Simulation summary

PBEsol ΔSCF on r2SCAN+rVV10 geometries run on bare C54-TiSi2(001), O atom (bonded to Si and Ti of the surface) of adsorbed atomic O, coverage 0.64 per nm² (remark: not checked against measurements; the thin slab distorts; the surface is metastable, as it has a lower form) finished: core-level O 1s binding-energy shift (relative to O bonded to 2 H in gaseous H2O, after adding the adsorbate-free surface's work function) = -5.98 eV